Calculated properties

## CaO$_3$ (No. 41)
DFT-PBEsol results
mean electronic relative permittivity: 3.281
long-wavelength refractive index (mean over directions): 1.811

## WCrN (No. 129)
DFT-PBEsol results
bulk modulus: 347 GPa